First-principles data

PBEsol on rescaled r2SCAN geometries predicts that a N_i center in trigonal Ta2C [P-3m1, No. 164] (most favorable position, N surrounded by 6 Ta and 2 C atoms, with respect to N in gaseous N2) (remark: not checked against measurements) has a solution energy without ZPE correction of -1.65 eV and an energy of solution corrected for zero-point vibrations using r2SCAN frequencies of -1.62 eV.
RPBE on r2SCAN geometries predicts that a Mg_i center in tetragonal TiAlN2 [I41/amd, No. 141] (alloy with ordered site occupancies) (remark: not checked against measurements; a lower, disordered structure isn't counted; it pushes an atom of Al off its site) has a dissolution energy of Mg, referenced to bulk Mg of 7.93 eV.
optB86b-vdW on r2SCAN geometries predicts that a K_Mo center in orthorhombic Mo2C [Pbcn, No. 60] (rich limits from the elemental reference phases or the onset of spontaneous vacancy formation, neglecting secondary compound phases) (remark: not checked against measurements) has a solution energy of K under Mo-rich conditions, relative to bulk K of 5.67 eV and a solution energy of K under C-rich conditions, relative to bulk K of 5.39 eV.
PBEsol on r2SCAN geometries gives interstitial Re in CoSi2 [Fm-3m] (remark: not checked against measurements) a dissolution energy of Re, referenced to bulk Re of 0.44 eV.
HSE06 on r2SCAN geometries gives Ga_i in amorphous Y2O3 (in charge state +3, E_F = (E_VBM + E_CBM)/2, averaged over the most favourable site per cell) (remark: not checked against measurements; a learned potential made the glass) an insertion energy relative to an isolated Ga atom of -4.36 eV.
HSE06 on r2SCAN geometries gives Ir_i in amorphous TiO2 (in charge state +1, E_F = (E_VBM + E_CBM)/2, averaged over the most favourable site per cell) (remark: not checked against measurements; a learned potential made the glass) an insertion energy relative to an isolated Ir atom of -5.25 eV.
PBEsol on rescaled r2SCAN geometries gives S trapped at a vacancy in Pt [Fm-3m] (S next to 8 Pt, including the vacancy's formation, S taken from H2S with release of H2) (remark: not checked against measurements; run without spin, though r2SCAN would give the crystal moments) a solution energy without ZPE correction of 1.23 eV and an energy of solution corrected for zero-point vibrations using r2SCAN frequencies of 1.14 eV.
RPBE on r2SCAN geometries predicts that a Hf_Al center in hexagonal Ti2AlC [P63/mmc, No. 194] (remark: not checked against measurements) has a solution energy of Hf relative to bulk Hf and bulk Al of 1.34 eV.
PBEsol on r2SCAN geometries predicts that an In_Al center in trigonal Ni2Al3 [P-3m1, No. 164] (lowest-energy inequivalent site) (remark: not checked against measurements) has a solution energy of In relative to bulk In and bulk Al of 0.92 eV.
DFT (r2SCAN) gives a Zr_Si center in hexagonal Pd2Si [P-62m, No. 189] (lowest-energy inequivalent site) (remark: not checked against measurements) a solution energy of Zr relative to bulk Zr and bulk Si of 0.46 eV.
PBEsol on r2SCAN geometries predicts that Mo_i in amorphous Y2O3 (in charge state +5, E_F = (E_VBM + E_CBM)/2, averaged over the most favourable site per cell) (remark: not checked against measurements; a learned potential made the glass; the glass settled further in some cells) has an E_sol (ref. bulk Mo) of 1.47 eV and an insertion energy relative to an isolated Mo atom of -5.65 eV.
PBEsol on r2SCAN geometries gives an Au_Nb center in hexagonal NbB2 [P6/mmm, No. 191] (remark: not checked against measurements) a solution energy of Au relative to bulk Au and bulk Nb of 5.45 eV.